DFT results

[r2SCAN+rVV10] β-Si3N4(10-10) with 4.5 NH2 and 4.5 NH per nm², etch step (*N)SiF3 + HF(g) → *NH + SiF4(g) (HF breaking the last Si-N back bond; once the site has reacted with 2 HF; the site also has a dative bond to *NH2), 1.32 nm² cell (remark: charges from the smooth valence density): QTAIM charge of the reacting Si atom in the transition state = 3.24 e, QTAIM charge of the reacting F atom in the transition state = -0.82 e, QTAIM charge of the reacting H atom in the transition state = 0.71 e
[HSE06 on r2SCAN geometries] amorphous In-Ga oxide (In:Ga = 1:5), Ga atom (bonded to 4 O; 3.88 Å from the defect) at interstitial H (charge -1; as H on metal; nearest metals Ga at 1.5 Å, Ga at 2.6 Å, Ga at 2.7 Å, In at 2.8 Å and Ga at 3.1 Å) (remark: such values missed their lab check; a learned potential made the glass; usually not the lowest form at this charge; includes a lasting rearrangement of the glass): ⁷¹Ga C_Q = -17.5 MHz
[RPBE//r2SCAN+rVV10] hydroxylated α-Al₂O₃(0001) surface bearing 15.3 bridging OH per nm², reaction O-H* + Ta(OEt)5 → O-Ta(OEt)4* + EtOH (first ligand exchange), cell area 1.37 nm² (remark: r2SCAN+rVV10 missed its lab check on barriers; the path ends above the lowest product, and the step's own rise may be far lower): effective activation barrier E_eff (maximum height of any state above any preceding state, desorption included) = 1.19 eV
[r2SCAN meta-GGA] hexagonal NbN in P6̄m2, no. 187, vacancy-assisted Ni migration, substitutional on the Nb site, paired with V_Nb (remark: this method missed its lab check): activation energy of diffusion at a fixed vacancy concentration = 1.83 eV
[PBEsol on HSE06 geometries] cubic Y2O3 in Ia-3, Ca on Y's site next to F on O's site, charge -1, spin 1/2, on the Y site with 6 O at a mean 2.28 Å, about C1 symmetry, nucleus: F with 1 Ca at 2.30 Å and 3 Y at 2.34 to 2.42 Å, part of the defect, 2.34 Å from the atom with the most spin (remark: in a test radical the isotropic part was over 25% off the all-electron value): isotropic ¹⁹F hyperfine coupling constant = 195 MHz, ¹⁹F dipolar hyperfine coupling T (A∥ = A_iso + 2T) = 25.4 MHz
[r2SCAN meta-GGA] interfacial O-vacancy–NH complex at the amorphous SiO₂/β-Ga₂O₃(2̄01) interface, depth 1.0 Å in β-Ga₂O₃ (from interface 1) (remark: one site in one model; not checked against measurements): passivation reaction energy (negative if exothermic) exchanging atoms with N2 molecules and H2 molecules (Fermi level at mid-gap of β-Ga2O3) = -2.19 eV, passivation reaction energy (negative if exothermic) from NH3, releasing H2 (Fermi level at mid-gap of β-Ga2O3) = -1.20 eV
[one-shot HSE06 on r2SCAN+rVV10 orbitals and geometries] free-standing Hf₀.₅Zr₀.₅O₂ slab (parent phase: monoclinic P21/c, orientation: (011), cation layers: 8), Hf and Zr on alternating planes, each surface covered with 1 HF per 38 Å² cell (remark: this method missed its lab check; sensitive to the arrangement of H; the k-mesh can miss a band edge): ionization energy from the bulk VBM at the surface with the higher vacuum level = 8.36 eV, ionisation potential from the bulk valence band maximum at the lower-vacuum-level face = 8.29 eV
[r2SCAN meta-GGA] an extra Pd atom in amorphous W64B20N16, relaxed from the largest voids, mean over sites (remark: not checked against measurements; a learned potential made the glass): solution energy referenced to bulk Pd = 0.78 eV
[PBEsol ΔSCF on HSE06 geometries] SiO₂ on the {0001} faces of 4H-SiC, Si atom (bonded to 3 C at 1.84 to 1.85 Å; 2.2 Å from the defect's centre; 1.2 Å into the 4H-SiC from the interface at the Si face (0001) of 4H-SiC) at an O vacancy with added F (charge 0; spin moment 1 μB; 1.0 Å into the amorphous SiO2 from the interface at the Si face (0001) of 4H-SiC) in a stack (remark: atoms' shifts narrowly missed their lab check; one small model of the interface; the mean of any spin-split line; the frozen core made Si's shifts 12% too large in test molecules): Si 2p XPS peak shift toward higher binding energy relative to the mean line inside defect-free 4H-SiC = -0.05 eV
[harmonic transition-state theory on rev-vdW-DF2] reaction CH4* → CH3* + H* on Ru/Si-terminated CsCl-type RuSi(110) precovered with 8.2 CH3 per nm², supercell area of 0.97 nm² (remark: this method missed its lab check on clean surfaces' barriers; the surface itself rearranges; the barrier may be too high, as the path starts above the reactants' lowest state; the layer rearranges into a higher form than its reference, and a lower one may exist): log10 of the rate constant of the forward reaction in s⁻¹ at 200 °C = -10.4, log10 of the rate constant of the forward reaction in s⁻¹ at 300 °C = -6.9, log10 of the rate constant of the forward reaction in s⁻¹ at 400 °C = -4.4
[BEEF-vdW on rev-vdW-DF2 geometries] clean Ni(111), ordered monolayer of the phosphonic acid C11H23O3P (R-PO(OH)2 → RPO3H* + ½ H2, R = undec-10-enyl), coverage 4.81 molecules nm⁻², 1 per surface cell (remark: this kind of calculation missed its lab check; such changes were mostly too negative): ΔΦ = -0.74 eV
[transition-state theory with Eckart tunneling on PBE0-D3(BJ)//ωB97X-D3(BJ)] gas-phase silylation Cu(acac)2 + SiH₂Cl₂ → Cu(SiHCl₂)(acac) + Hacac, Hacac: acetylacetone (enol), acac: acetylacetonate (remark: not checked against measurements): log10 of the high-pressure-limit rate constant (cm³ molecule⁻¹ s⁻¹) at 100 °C = -30.7, log10 of the high-pressure-limit rate constant (cm³ molecule⁻¹ s⁻¹) at 200 °C = -27.3, log10 of the high-pressure-limit rate constant (cm³ molecule⁻¹ s⁻¹) at 300 °C = -25.1, log10 of the high-pressure-limit rate constant (cm³ molecule⁻¹ s⁻¹) at 400 °C = -23.5
[rev-vdW-DF2] Cl at the coincidence interface of Cu(111) with two sheets of 2H-MoS2, Γ = 1/1.04 atoms/nm², 19:12 interface supercell, twisted by 6.6°, MoS₂ lattice strained -0.2% and -0.2% (remark: the same calculation in r2SCAN missed its lab check; an idealized interface, with no sites tried inside the MoS2): effect of solute on work of separation, per solute atom, Rice-Wang (positive = cohesion-enhancing, negative = embrittling), Cu-side fracture surface carrying the solute = -2.03 eV
[optB86b-vdW on r2SCAN geometries] cubic RuAl in Pm3̄m, no. 221, vacancy-assisted vanadium migration, substitutional on the Al site, paired with V_Al (remark: not checked against measurements; a lower, disordered structure isn't counted; the vacancy wasn't relaxed in its final electronic state; in the lowest pair an atom of Ru has filled the Al vacancy and left its own site empty): solute–vacancy binding enthalpy at 0 K (positive when the pair is bound) = -0.05 eV
[r2SCAN-D4/SMD//B3LYP-D4 with no outer waters] the aqueous equilibrium [TeO(OH)5]⁻ + C4H6O6 ⇌ [Te(C4H3O6)(OH)4]⁻ + 2 H2O, ligand, in any protonation state: L-tartrate (remark: not checked against measurements, and ωB97M-V/SMD's mean absolute error on binding constants is 9.3 log units): log_10 K (25 °C) = 10.3
[harmonic transition-state theory on rev-vdW-DF2] reaction Ru(C6H6)(tmm)* + O* → Ru(cyclo[CCHCHCHCHCH])(tmm)* + OH* on Ru(0001), tmm: trimethylenemethane (remark: this method missed its lab check on barriers; an adsorbate's ring lies on the surface, and has nearly left its metal): log10 of the backward rate constant in site⁻¹ s⁻¹ at 300 °C and unit coverages = -21.8
[HSE06 hybrid DFT] rhombohedral LaAlO₃ in R3̄c, no. 167, vacancy–Mg defect pair (V_Al–Mg_Al), most stable configuration of each charge state (remark: rough, as the host's stress is far from linear; the pair may not be bound; not checked against measurements): lowest diagonal component of the elastic dipole tensor in its principal axes, for charge state -4 and a Fermi level at the valence band edge (positive if it swells the crystal) = 20.5 eV, intermediate principal value of the elastic dipole tensor (positive = expansive) for charge state -4, Fermi level at the VBM = 23.7 eV, most positive principal value of the elastic dipole tensor for charge state -4, Fermi level pinned at the VBM (positive for an expansive defect) = 24.4 eV
[r2SCAN ΔSCF on HSE06 geometries] model 2 of the amorphous SiO₂/amorphous InGaZnO₄ heterostructure, O atom (bonded to 1 N at 1.50 Å and 2 Si at 1.71 to 1.77 Å; bonded to the added N; 1.4 Å into the amorphous SiO2 from the interface) at an O vacancy with added N (charge +1; 1.6 Å into the amorphous SiO2 from the interface) in a stack (remark: atoms' shifts narrowly missed their lab check; one small model of the interface): defect-induced shift in the O 1s binding energy of the same atom = 2.74 eV
[PBEsol on r2SCAN geometries] AlF₃, Al recoil, α-AlF₃, 6-fold F-coordinated knock-on atom, 176-atom supercell, 0 K, kick direction about 3° from [101̄0], 40° from the nearest bond, impact parameter 1.1 Å to the F atom 1.4 Å ahead, a single 81 eV recoil event (remark: not checked against measurements): total formation energy of the relaxed residual defects = 7.25 eV
[r2SCAN+rVV10] HfO₂:La (Pca2₁, La on 12.5% of cation sites, 3.12% of O sites vacant for charge balance), dopants filling adjacent (010) cation planes in turn, Hf₂₈La₄O₆₂ cell at its equilibrium lattice parameters: mean La charge state from Bader partitioning, positive for electron loss = 2.13 e, mean Hf charge state from Bader partitioning, positive for electron loss = 2.72 e, mean O charge state from Bader partitioning, positive for electron loss = -1.37 e
[optB86b-vdW on r2SCAN geometries] trigonal Ta₂C in P3̄m1, no. 164, vacancy-assisted La migration, substitutional on the Ta site, paired with V_Ta (remark: the same calculation in r2SCAN missed its lab check): activation energy of diffusion at a fixed vacancy concentration = 2.01 eV
[r2SCAN-D4//ωB97X-D3(BJ)] reactant complex of the gas-phase protolysis MoH2Cp2 + H2O2 → MoH(OOH)Cp2 + H2, multiplicity: singlet (remark: not checked against measurements): ΔH(298 K) relative to separated reactants = -34.6 kJ/mol
[rev-vdW-DF2//r2SCAN+rVV10] Si(100)-(2×1), with one H on each dimer atom, etch step H2O2(g) → H2O (near the surface, with no covalent bond to it) + O (on the site's neighbour Si and a further Si), with the surface's Si-Si and P-Si parted (the first reaction of H2O2 near the Si-Si back bond of (*Si)2(*SiH)SiH; doped with P; P in place of a subsurface Si, two bonds from the site), 1.18 nm² cell (remark: not checked against measurements; a state is metallic, and so sensitive to the k-mesh): adsorption energy ΔE_ads of the unreacted species (more negative = more strongly bound) = -0.30 eV
[PBE0-D3(BJ)/SMD//B3LYP-D4] aqueous Si-O hydrolysis of low-k OSG (cluster model Si(CH₃)₂F-OSiH₃), neat H₂O, associative path, 3 added explicit H₂O (remark: this method missed its lab check): ΔG‡(25 °C, largest rise from reactants or any earlier minimum) = 93.1 kJ/mol, per-bond log10 TST rate (rate in s⁻¹) in water alone at T = 25 °C = -3.5
[transition-state theory on r2SCAN+rVV10] hydroxylated m-HfO₂(1̄11) surface with 2.3 nm⁻² terminal and 2.3 nm⁻² bridging OH, reaction O-H* + SnBr4 → O-SnBr3* + HBr (first ligand exchange), cell area 1.31 nm² (remark: this method missed its lab check on barriers; a lower path may exist; the products lie above the transition state): log10(k/s⁻¹) for barrier crossing from an intermediate at 100 °C = -1.2, log10(k/s⁻¹) for barrier crossing from an intermediate at 200 °C = 1.8, log10(k/s⁻¹) for barrier crossing from an intermediate at 300 °C = 3.7, log10(k/s⁻¹) for barrier crossing from an intermediate at 400 °C = 5.1
[r2SCAN+rVV10] non-crystalline GeSe, reaction Ge-Se + HF → Ge-F + H-Se of one molecule with one Ge-Se bond, attack on Ge bonded to 2 Se and 2 Ge at one representative 2.4 Å bond, leaving Se bonded to 2 Ge, 96° bond angle at that Se (remark: barely checked against measurements; a learned potential made the glass; probably about 0.2 eV too low, to judge by coupled cluster on molecules; the attacked bond doesn't fully break): TS energy (relative to the isolated molecule and bare glass) = 1.04 eV, barrier height from the molecule's lowest-energy configuration adjacent to the bond = 1.42 eV
[RPBE-D3(0) on r2SCAN+rVV10 geometries] one Cl atom on free-standing monolayer 1H-WS2 with one S vacancy in the upper face (remark: r2SCAN+rVV10 missed the one such barrier measured; bonds of the sheet break open; partly strain, at r2SCAN+rVV10's lattice constant): energy at the translocation transition state referenced to the gas-phase atom = 5.11 eV, energy at the penetration saddle point, ½ Cl₂ reference = 6.41 eV, energy at the transition state for passing through, with respect to adsorption on the pristine sheet = 5.95 eV
[ωB97M(2) with measured sublimation enthalpies] reaction Mo(PhEt)2(g) → Mo(s) + 2 PhEt(g), PhEt: ethylbenzene (remark: the same calculation in ωB97M-V missed its lab check): 298 K reaction enthalpy = -1.09 eV
[optB88-vdW//rev-vdW-DF2] CH₃OH* → CH₃O* + H* on EtCp-precovered Rh(211) (1.7 EtCp/nm²), supercell area of 1.78 nm² (remark: not checked against measurements): reaction energy for separately adsorbed reactants and products = -0.48 eV
[r2SCAN on HSE06 geometries] alpha-quartz SiO₂, Na–S defect pair (Naᵢ–S_O), charge 0, spin 1/2, about C1 symmetry, nucleus: Na with 5 O at 2.17 to 2.59 Å and 1 S at 2.69 Å, part of the defect, 2.85 Å from the atom with the most spin: ²³Na NQCC = -4.97 MHz, Voronoi spin population of the atom = 0.002 electrons
[rev-vdW-DF2] atomic O adsorbed on Ir(211) precovered with 5.5 O per nm², 1.82 nm² cell (remark: this method missed its lab check on clean surfaces; the search may have missed a lower arrangement of the layer): energy of formation from H₂O(g) and H₂(g) = 0.83 eV
[rev-vdW-DF2] reaction Sc(cyclo[C(CH2)CHCHCHCH])* → Sc* + cyclo[C(CH2)CHCHCHCH]* on Sc/Si-terminated ScSi(010) (axes c < a < b): stretched Sc-C bond length in the TS geometry (bond breaking) = 3.35 Å, ν‡ (magnitude of the imaginary frequency, fixed slab) = 29 cm^-1, Bader charge on the adsorbate in the transition state (net) = -0.91 e, zero-point vibrational energy correction to the forward reaction barrier = -0.05 eV